Calculated properties

gas-phase ion-pair formation e⁻ + SnPhCl3 → SnCl3⁻ + Ph⁺ + e⁻ by ωB97M-V//ωB97X-D3(BJ) (remark: not checked against measurements) => thermochemical threshold energy at 0 K 7.28 eV
an O vacancy with added H near the interface of amorphous Al2O3 on amorphous InGaZnO4, 5.1 Å into the amorphous Al2O3 from interface 1 by HISS (remark: one site in one model; not checked against measurements) => binding energy (positive if bound) relative to a free H atom (charge +1 before and after) 3.97 eV
gaseous GaMe2(NH2), name: amidodimethylgallium by ωB97M-V//ωB97X-D3(BJ) => N 2p share of the orbital emptied by vertical ionization 91 %, Ga 4p share of the orbital emptied by vertical ionization 7 %, root-mean-square radius of the orbital emptied by vertical ionization 1.2 Å
reaction Ru(dmbd)* → Ru* + dmbd* on Ru(10-11), dmbd: 2,3-dimethylbutadiene by rev-vdW-DF2 (remark: an earlier saddle may be higher) => Ru-C distance in the transition state (breaking bond) 2.87 Å, magnitude of the transition state's imaginary frequency (rigid slab) 58 cm-1, net Bader charge on the adsorbate in the transition state -0.45 e, zero-point correction to the forward barrier -0.01 eV
baddeleyite-type HfO2, interstitial N, C1 geometry, q = +1 by RPBE at r²SCAN's lattice => bond length N-O (the shortest at the defect) 1.476 Å
pristine (-111) facet of m-ZrO2, surface Zr atom (bonded to 6 O and H; 1.3 Å below the adsorbate-free surface's top heavy atom) beside intact adsorbed HfCp(NMe2)3, surface coverage 0.75 nm⁻² by r²SCAN on r²SCAN+rVV10 geometries (remark: less sure, as electrons probably drifted into a level that the hole pulls down) => Bader charge of Zr (with the core hole, counting its charge) 2.61 e
Co (Fm-3m), Mo on Co's site by RPBE (remark: this method missed its lab check) => relaxation volume 4.4 Å³, slope of the formation energy with tensile biaxial strain in the (111) plane -76 meV/%, slope of the formation energy with tensile strain under uniaxial stress along [100] -14 meV/%
W on the Hf sublattice at the 180° domain boundary on (010) in polar orthorhombic HfO2 (Pca2_1, No. 29), Pbca-like wall, tetragonal mode reversed, polar layers in registry, charge state +2, defect at (0, 0, 0) in the nonpolar parent cell, one defect per 106 Å² of wall, wall motion with O passing through the cation plane by LDA on r²SCAN+rVV10 geometries (remark: not checked against measurements; uncorrected for its images' field, which can attract the wall) => barrier for the wall to step through the defect (easier direction) 1.640 eV, barrier for the wall to step through the defect (harder direction) 1.653 eV, highest overall climb for the wall to pass the defect (easier direction) 1.730 eV, highest overall climb for the wall to pass the defect (harder direction) 1.731 eV